1. Nd2PtSi2 (space group C2/m): r2SCAN meta-GGA ρ 7.91 g/cm^3, E_compound − E_competing phases 19 meV/atom, Fermi-level density of states 0.51 per eV per atom
2. V6FeNi (space group Pm-3): r2SCAN meta-GGA ρ 7.01 g/cm^3, E_compound − E_competing phases 0 meV/atom, atomisation energy per atom 4.80 eV atom⁻¹, Fermi-level density of states 0.69 per eV per atom